* Al2CLa2Mn2 (C2/m), moments aligned ferromagnetically: DFT (PBEsol) formation enthalpy -0.17 eV per atom